Simulation summary

[hybrid DFT (HSE06)] barium lanthanum copper selenide BaLaCuSe3 in Cmcm: formation energy = -1.86 eV/atom
[DFT (PBEsol)] gold indium tin antimonide AuIn2Sn2Sb in R-3m: basal-plane resistivity due to electron-phonon scattering at room temperature = 18.54 μΩ cm, c-axis electron-phonon resistivity at room temperature = 25.46 μΩ cm, electron-phonon interaction constant lambda = 1.011, electron mean free path λ (300 K) = 5.359 nm
[r2SCAN+D3(BJ)-ATM] α-cadmium diphosphide: computed band gap Eg = 1.62 eV; vs lab value: CdP2 (phase not stated): band gap = 2.02 eV
[optB88-vdW] NiAs-type palladium monotelluride: average DOS within approximately ±0.2 eV of the Fermi level = 0.558 states/eV per atom, ⟨vF⟩ = 5.395 10⁵ m/s